Calculated properties

crystal & space group & method & result \\
\hline
RhTe2 & Pnnm & DFT-PBEsol & logarithmic mean energy of the phonons that couple 12.1 meV; London penetration depth without defects 61 nm; coherence length without defects 115 nm; spread of the superconducting gap over the Fermi surface 46 %; product of λ and the phonons' mean square energy 139 meV² \\
Zr2P3S & P4mm, no. 99 & DFT-PBEsol & net magnetic moment 0.00 μB/atom \\
Ge2C & I41/amd, no. 141 & DFT-r2SCAN & theoretical band gap 0.00 eV \\
WNbLiO6 & R3, no. 146 & the Bethe-Salpeter equation (on r²SCAN's bands) & binding energy of the lowest singlet exciton by the Bethe-Salpeter equation 0.742 eV; height of the first bright exciton above the lowest singlet 145 meV; total oscillator strength of the first bright exciton 0.11 per nm³; best-polarised oscillator strength of the first bright exciton 0.2 per nm³; height of the lowest singlet exciton above the lowest triplet 321.4 meV \\